Calculated properties

| crystal | symmetry | system | method | remark | surface energy [J/m²] | expt. |
|---|---|---|---|---|---|---|
| (001)-oriented AgBaSn surface | #198 | 7.3 Å film | DFT (PBEsol) | - | 0.49 | - |
| Ag3CuIn3 | P63/mmc | (10-11) surface, 7.6 Å film | r2SCAN+D3(BJ)-ATM | - | 0.92 | - |
| (100)-oriented Al₂AuGaLa surface | #44 | 4.3 Å film | HSE03 | doubtful: it includes the strain energy of another functional's geometry | 1.20 | - |
| (11-20)-oriented AlB2-type BaGa₂ surface | - | 17.5 Å film | r2SCAN meta-GGA | - | 0.89 | - |
| CoPd3 | I4/mmm | (100) surface, 7.6 Å film | DFT (PBEsol) | - | 2.06 | - |
| (10-10)-oriented IrMn₅ surface | #189 | 11.3 Å film | HISS | doubtful: it includes the strain energy of another functional's geometry | 2.20 | - |
| (001)-oriented Co₈W surface | #139 | 5.2 Å film | DFT (PBEsol) | - | 3.23 | - |
| Pd7Cu4Ga | P-3m1 | (10-10) surface, 11.0 Å film | r2SCAN+rVV10 | - | 1.98 | - |
| (111)-oriented Se surface | #221 | 6.4 Å film | vdW-DF3-opt1 | - | 0.89 | Se (P3121): mean surface energy = 0.291 J/m² (sessile drop) |
| (110)-oriented NPtZr₃ surface | #63 | 12.8 Å film | DFT (PBEsol) | - | 2.19 | - |
| (11-20)-oriented CScSeY surface | #186 | 7.2 Å film | DFT (PBEsol) | - | 1.36 | - |
| (10-10)-oriented Ga₂RhSr₆ surface | #189 | 22.9 Å film | HSE06 hybrid DFT | doubtful: it includes the strain energy of another functional's geometry | 0.50 | - |
| (001)-oriented As₂La surface | #14 | 20.3 Å film | DFT-LDA | - | 1.15 | - |
| (001)-oriented Co₆ScTi₅ surface | #71 | 18.9 Å film | PET-OMat-S (machine-learned potential) | - | 1.92 | - |
| (110)-oriented PdRu₄Si₅ surface | #123 | 6.2 Å film | DFT (PBEsol) | - | 1.65 | - |
| (100)-oriented Hg₅S₂Se₂Te surface | #119 | 8.7 Å film | vdW-DF3-opt2 | doubtful: it includes the strain energy of another functional's geometry | 0.26 | - |
| (100)-oriented CuEuGa₃ surface | #107 | 8.4 Å film | DFT (PBEsol) | not the ground state | 1.18 | - |
| (0001)-oriented Pd₂Se₃ surface | #167 | 10.9 Å film | OFR2 | doubtful: it includes the strain energy of another functional's geometry | 0.21 | - |
| (11-20)-oriented AsBaTl surface | #156 | 4.6 Å film | r2SCAN+D4 | - | 0.54 | - |
| Sr2TaN3 | C2/c | (001) surface, 12.5 Å film | HSE06 hybrid DFT | - | 0.91 | - |
| (10-10)-oriented Au₅Ta surface | #189 | 12.8 Å film | HSE06 hybrid DFT | doubtful: it includes the strain energy of another functional's geometry | 1.40 | - |
| (100)-oriented GaGePt₂Sr surface | #129 | 6.5 Å film | HSE06 hybrid DFT | doubtful: it includes the strain energy of another functional's geometry | 0.85 | - |
| (001)-oriented GaPd₅Pt₆ surface | #71 | 5.8 Å film | PET-OMat-S (machine-learned potential) | - | 1.68 | - |
| Mn2Fe3Pt2Ni3 | P4mm | (110) surface, 3.7 Å film | MACE-MPA-0 (machine-learned potential) | not the ground state | 1.81 | - |
| (001)-oriented O₄TiW surface | #4 | 5.1 Å film | DFT (PBEsol) | - | 1.43 | - |
| (110)-oriented In₄IrSc₅ surface | #123 | 8.9 Å film | HSE06 hybrid DFT | doubtful: it includes the strain energy of another functional's geometry | 1.17 | - |
| (110)-oriented Pd₈Rh surface | #139 | 11.6 Å film | HSEsol | doubtful: it includes the strain energy of another functional's geometry | 1.71 | - |
| (110)-oriented AlFe₂W surface | #123 | 16.1 Å film | MS-B86bl | doubtful: it includes the strain energy of another functional's geometry | 2.54 | - |
| (110)-oriented B2 SmTl surface | - | 5.5 Å film | PET-OMat-S (machine-learned potential) | - | 0.76 | - |
| (11-20)-oriented ClCoHO surface | #186 | 8.2 Å film | DFT (PBEsol) | - | 0.20 | - |
| (110)-oriented GaIrRuV surface | #216 | 6.4 Å film | r2SCAN meta-GGA | - | 2.10 | - |
| B4PAs2Sb | Cm | (010) surface, 6.8 Å film | PET-MAD-S 1.6 (machine-learned potential) | - | 1.51 | - |